Simulation summary

| Crystal | Case | Functional | Remark | net W atom uptake per ALD cycle at 100 °C [atoms/nm²] |
|---|---|---|---|---|
| thermal atomic layer deposition of W on W(110) from WF₆ and Si₂H₆, with WF₆ dosed first | doses: 10 Pa for 2 s then 100 Pa for 10 s, with 5 s purges | a mean-field microkinetic model on rev-vdW-DF2 (worse than guessing on published processes) | this model missed its lab check; some by-products' volatility is assumed; self-limited growth, with solid WSi2 favoured | 2.6 |